Calculated properties

cubic Cs₃AsS₄ in I-43m was studied in HSE06 hybrid DFT, where its calculated E_gap equals 3.37 eV.
Within PET-OMAD-S (machine-learned potential), tetragonal Sc₃Cu₂Li in P4/mmm is found to have a bulk modulus of 54 GPa.
Within rVV10, monoclinic C₉H₃Br₂NO₂S in C2/c (remark: without LO-TO splitting) is found to have an ω_max(Γ) of 3189 cm⁻¹.
Within rev-vdW-DF2, monoclinic GaSeBr₇ in Pc (-1% uniaxial strain along [100]) is found to have an electron effective mass m* of 1.49 m0.
tetragonal IrCo₄Al₅ in P4/mmm was studied in DFT-LDA, where its mean atomic volume equals 11.5 Å³/atom.
Within r2SCAN+SOC, monoclinic Ni₃Au₂CuSn₂ in Pm is found to have an electronic DOS in a window of about ±0.2 eV centered on the Fermi energy of 0.528 states/eV per atom.
orthorhombic SrSn₃Ti₄O₁₂ in Amm2 was studied in MACE-MPA-0+D3(BJ) (machine-learned potential), where its bulk modulus equals 58 GPa.
Within BEEF-vdW, tetragonal MgCuZn₂O₄ in I-42m is found to have a mean atomic volume of 12.4 Å³/atom.
tetragonal BeCaTe₂ in I-42d was studied in MACE-MPA-0 (machine-learned potential), where its C11 equals 92.21 GPa, its C12 equals 37.08 GPa, its C13 equals 29.23 GPa, its C33 equals 26.66 GPa and its C44 equals 15.15 GPa.
Within HSE06 hybrid DFT, rhombohedral Hf₂MnCo₃ in R-3m is found to have an electronic DOS in a window of about ±0.2 eV centered on the Fermi energy of 0.425 states/eV per atom, a spin polarization near EF of -10.86 % and a maximum spin magnetic moment on a single atom of 3.241 μB.
tetragonal Rb₃OsS₄ in I4/mmm was studied in MACE-MPA-0 (machine-learned potential) (remark: doubtful: it relaxed to a cell whose proportions differ from the given one's by over 8%), where its mean atomic volume equals 32.7 Å³/atom.
Within DFT (PBEsol), rhombohedral Al₅As₂Sb₃ in R-3m (+2% uniaxial strain along [0001]) is found to have a calculated E_gap of 0.00 eV.